First-principles data

LAK on r2SCAN geometries run on low-density amorphous InGaZnO₄ (4.75 g/cm³), Zn atom (neighbours O at 1.98, 2.00, 2.02 and 2.02 Å; nearest metal Zn at 2.78 Å; 5.06 Å from the defect) at an O vacancy (charge +1; the missing O was bonded to 1 In, 1 Ga and 1 Zn; nearest metals In at 1.8 Å, Zn at 2.0 Å, Ga at 2.8 Å, In at 3.6 Å and Zn at 4.0 Å) (remark: a learned potential made the glass; this form is never the stable one in HSE06) finished: integrated s spin density within the atom's PAW sphere = 0.001 electrons, p-orbital spin population in the atom's PAW sphere = 0.002 electrons, on-site d spin population (PAW sphere) = 0.004 electrons
r2SCAN-D4//ωB97X-D3(BJ) run on Br atom loss from gaseous SbOBr₂ to form SbOBr (remark: not checked against measurements) finished: BDE at 0 K = 1.39 eV
HSE06-D3(BJ)//r2SCAN+rVV10 run on amorphous SiO2 with 4.1 OH per nm², etch step (*O)SiF3 + MeOH(g) → *OH + SiF3(OCH3)(g) (MeOH breaking the last Si-O back bond; once the site has reacted with 2 HF), at the Si that starts bonded to F at 1.56, F at 1.57, F at 1.57 and O at 1.60 Å, whose 1.60 Å bond breaks, 1.45 nm² cell (remark: one patch of a glass that a learned potential made; one site of one small amorphous model; the surface is metastable, as it has a lower form) finished: calculated pre-reaction bandgap of the thin slab with surface states = 7.52 eV, slab HOMO energy vs. vacuum before the reaction step = -9.15 eV, slab conduction band minimum (CBM) including surface states, relative to vacuum, before reaction = -1.63 eV, calculated thin-slab band gap including surface states after the reaction step and removal of any gaseous product = 7.15 eV, highest occupied eigenvalue of the reacted slab, referenced to the vacuum level, with no gas-phase products present = -8.62 eV, bottom of the slab's unoccupied states relative to vacuum at the end of the step, with any evolved gas removed = -1.48 eV
LAK ΔSCF on r2SCAN geometries run on amorphous InGaZnO_x (In/Ga/Zn molar ratio 2/1/2), In atom (with a share of the trapped electrons; neighbours O at 2.16, 2.20, 2.25, 2.27 and 2.28 Å; nearest metal Ga at 2.98 Å; 1.94 Å from the defect) at an O vacancy (charge 0; the missing O was bonded to 2 In and 2 Zn; nearest metals Zn at 1.6 Å, Zn at 1.7 Å, In at 1.9 Å, In at 2.6 Å and Ga at 3.4 Å) (remark: not checked against measurements; a learned potential made the glass) finished: In 3d chemical shift in binding energy, referenced to the average of all In sites in the defect-free film = -0.18 eV
LDA on rescaled PBEsol geometries run on Al (Fm-3m), B step edge (close-packed, triangular microfacet) on the (111) face, no reconstruction, monolayer-high, from the (331) vicinal surface with 5.7 Å wide terraces (remark: rough, as it depends on the slab's thickness; such dipoles came out smaller than the few measured ones) finished: dipole moment per step-edge period μ_step (positive for a work function decrease) = 0.016 D
rev-vdW-DF2 on r2SCAN+rVV10 geometries run on single Al atom on freestanding graphene with a four-atom vacancy (one C atom and its three neighbours missing) (remark: not checked against measurements; leaving the opening costs more) finished: cross-layer diffusion barrier starting at the landing site = 0.86 eV
DFT-r2SCAN run on tetragonal (P42/nmc) ZrO2 with Sr on 3.12% of the cation sites and compensating vacancies on 1.56% of the O sites, clamped to the polar phase's (111) plane at +3% biaxial strain, in its own lowest orientation, one quasi-random Zr31SrO63 cell (remark: the same calculation in r2SCAN+rVV10 missed its lab check; the tetragonal cell is distorted, and is tetragonal only on average) finished: energy relative to the polar orthorhombic Pca2_1 film = -6.2 meV per formula unit
DFT-r2SCAN run on alpha-Al2O3 (R-3c), vacancy of O next to interstitial H, charge +1, atom: Al with 5 O at 1.84 to 1.95 Å and 1 H at 1.91 Å, 1.9 Å from the defect (remark: the H fills the vacancy) finished: ground-state Bader charge of Al = 2.49 e, defect-induced change in the Bader charge on aluminum = -0.02 e
ωB97M-V//ωB97X-D3(BJ) run on gas-phase formation of WH(O)Cl₃ and SiCl(CH₃)₃ from WOCl₄ and SiH(CH₃)₃ via ligand exchange (remark: not checked against measurements) finished: enthalpy change from reactants to products at 298 K = -45.5 kJ/mol, ΔG_rxn (100 °C, 1 bar) = -52.0 kJ/mol, ΔG_rxn (200 °C, 1 bar) = -53.9 kJ/mol, ΔG_rxn (300 °C, 1 bar) = -55.9 kJ/mol, ΔG_rxn (400 °C, 1 bar) = -57.8 kJ/mol
a collision-limit estimate on CCSD(T)//PBE0-D3(BJ) run on gas-phase reaction InCl3(NMe3) → InCl3 + NMe3 (remark: not checked against measurements) finished: upper-bound log10 k(p→∞) at 200 °C, with k in s⁻¹ = 1.4, upper-bound log10 k(p→∞) at 300 °C, with k in s⁻¹ = 4.4, upper-bound log10 k(p→∞) at 400 °C, with k in s⁻¹ = 6.5
HSE06 ΔSCF on r2SCAN geometries run on rutile (TiO₂), Ga replacing Ti (Ga(Ti)), charge -1, atom: O with 2 Ti at 1.90 to 1.94 Å and 1 Ga at 1.97 Å, 2.0 Å from the defect (remark: such values missed their lab check) finished: ΔEB(O 1s) relative to the perfect crystal = -0.08 eV
LAK ΔSCF on r2SCAN geometries run on amorphous In-Ga-Zn oxide (In:Ga:Zn = 1:1:2), Zn atom (neighbours O at 1.89, 1.90 and 2.06 Å; H at 1.71 Å; nearest metal Zn at 3.08 Å; 1.71 Å from the defect) at an O vacancy holding one H (charge +1; as H on metal; the missing O was bonded to 2 In and 2 Zn; nearest metals Zn at 1.8 Å, In at 2.1 Å, In at 2.3 Å, Zn at 2.5 Å and In at 3.1 Å) (remark: not checked against measurements; a learned potential made the glass; without the cell's charged background, about 0.2 eV higher per unit of positive charge) finished: Zn 2p chemical shift in binding energy, referenced to the average of all Zn sites in the defect-free film = 0.28 eV